We ran r2SCAN on a near-interface C_Si defect in Al2O3/4H-SiC(0001) (0.6 Å into the 4H-SiC from interface 2, the C face, (000-1), of 4H-SiC against Al2O3, at a site bonded to 4 C, Fermi level at the VBM of 4H-SiC, against graphite and Si) (remark: one site in one model; includes a wider rearrangement of the stack; not converged with the cell's size; not checked against measurements) and found that its defect formation energy E_f for q = -2 is 7.32 eV.

When the aqueous cleavage of the Ta-O bond of TaO(OH)2-OTaO(OH)2 (a cluster model of Ta2O5) by HF (4 further explicit waters, etchant at 1 mol/L, a path on which the metal first binds the new group) is calculated with LC-ωPBE-D3(BJ)/SMD//B3LYP-D4 (remark: this method missed its lab check; includes the metal's uptake of water; the metal may hold too few waters; forms with a further bridge, which can be much lower, were left out), the reactant-complex free energy at 25 °C, referenced to the free reactants is -97.1 kJ/mol, the Gibbs free energy of the first transition state (Ta-F bond formation and H transfer) relative to the separated reactants at 25 °C is -71.0 kJ/mol, the ΔG of the first intermediate (bond unbroken, new non-aqua ligand on the metal) vs. separated reactants at 25 °C is -136.6 kJ/mol, the TS2 free energy vs. free reactants (2 H transfers, 25 °C) is -74.6 kJ/mol, the ΔG of the second intermediate vs. separated reactants (bond intact, new ligand other than H2O on the metal, 25 °C) is -113.1 kJ/mol and the Gibbs free energy change from the separated reactants to the product complex at 25 °C is -105.2 kJ/mol.

We ran PBEsol on the band of the symmetric Mo-N stretch of NH2 bonded to two Mo (one mode per cell) at the reacting site after the step NH3 → NH2* + H* (NH3 dissociates at a bond to H) on Mo(110), with half a layer of O in threefold hollows (2×1) (1.1 nm² cell) (remark: such values missed their lab check in r2SCAN+rVV10; the product may have lower forms) and found that its harmonic frequency is 524 1/cm.

We ran PBEsol on r2SCAN+rVV10 geometries on a T-phase (P4mm) KNbO3 (001) layer between two grounded Fe (001) contacts (NbO2-terminated film of 17 cation planes, bcc Fe electrodes coherently strained to the film, sharp interfaces, monodomain) (remark: the same calculation in r2SCAN+rVV10 missed its lab check; sensitive to the k-mesh; carriers spilled into the film in r2SCAN+rVV10, so barriers and fields reflect a pinned band edge, not the interface; includes any change in the interface's bonding) and found that its change in electron barrier height on polarisation reversal (pointing away from the electrode minus towards it) is 0.63 eV.

When the surface step NH3* + O* → NH2* + OH* on the Al/Cu-terminated (101) surface of θ-CuAl2 is calculated with rev-vdW-DF2 (remark: the surface itself rearranges), the transition-state N–H bond length for the bond being broken is 1.47 angstrom, the r(H···O) of the newly forming bond in the transition structure is 1.13 angstrom, the imaginary frequency of the transition state (magnitude, rigid slab) is 287 1/cm, the Bader charge on the adsorbate in the transition state (net) is -1.77 e and the ZPE correction to E_a,fwd is -0.11 eV.

We ran PBEsol on rescaled r2SCAN geometries on the O-S pair (O off-centre on a vacant Ir site and S off-centre on a vacant Ir site) in Ir (Fm-3m) (108-site supercell, 5.41 Å apart, on lattice sites 4.72 Å apart, sharing no host neighbours, O beside 3 Ir, S beside 4 Ir) (remark: the same calculation in r2SCAN missed its lab check on indium's pairs in Cu and Ag; may include binding to the vacancies beside the guests) and found that its E_bind (> 0 attractive, < 0 repulsive) is 0.015 eV.

We ran r2SCAN on HSE06 geometries on the Mg–Mg complex (Mg_Ga–Mg_Ga) in zinc blende GaP (charge -1, spin 1/2, about C2v symmetry, nucleus: P with 4 Ga at 2.35 to 2.37 Å, 3.76 Å from the atom with the most spin, mean of 4 alike) (remark: probably depends on the cell's size; the isotropic part lacks core polarization) and found that its ³¹P isotropic hyperfine interaction a_iso is 10.6 MHz and its ³¹P anisotropic hyperfine coupling constant b (A∥ = a + 2b) is 9.62 MHz.

When an O atom (bonded to 2 Ga and 2 Zn at 1.89 to 2.49 Å) in amorphous Ga-Zn oxide (Ga:Zn = 2:1) (defect-free, quenched sample 7) is calculated with LAK on r2SCAN geometries (remark: such values missed their lab check; a learned potential made the glass), the nuclear quadrupole coupling constant C_Q of ¹⁷O is 3.50 MHz.